Calculated properties

r2SCAN+rVV10 run on ZrO₂ with an amorphous structure, reaction Zr-O + HBr → Zr-Br + H-O of one molecule with one Zr-O bond, before gas exposure, at one 1.94 Å bond chosen for a low TS, where the attacked Zr is 6-fold coordinated by O and the leaving O is 2-fold coordinated by Zr with a bond angle of 150° (remark: a learned potential made the glass) finished: Bader charge of the attacked Zr = 2.65 e, Bader charge of the leaving O = -1.24 e